OH-terminated amorphous HfO₂ (6.7 OH nm⁻²), O atom (bonded to C) of intact adsorbed CO, coverage 0.84 per nm²
functional: r²SCAN ΔSCF on r²SCAN+rVV10 geometries
remark: its lab check passed, but had no case like this; one small patch, and a learned potential made the glass
O 1s core-level shift excluding final-state screening, relative to the same line of the substrate: 4.42 eV

bare amorphous InGaZnO4, O atom (bonded to C; one of 5 alike) of intact adsorbed dicobalt hexacarbonyl tert-butylacetylene, coverage 0.86 per nm²
functional: r²SCAN ΔSCF on r²SCAN+rVV10 geometries
remark: not checked against measurements; one small patch, and a learned potential made the glass
initial-state part of the O 1s shift (relative to O bonded to C in gaseous CCTBA): 0.79 eV